compound; system; theory; remark; most stable defect charge state with the Fermi energy at the amorphous ZrO2 valence-band edge [e]; thermodynamically stable charge state for EF at the a-ZrO2 CBM [e]
oxygen interstitial close to the amorphous ZrO2/amorphous Al2O3 interface; 2.6 Å into the amorphous Al2O3 from interface 2, bonded to 2 Al + 1 O at charge +2, bonded to 3 Al at charge -2; hybrid DFT (HSE06); "one site in one model; shallow levels aren't counted; the defect moves or rebonds away from this site; its depth differs with its charge"; 2; -2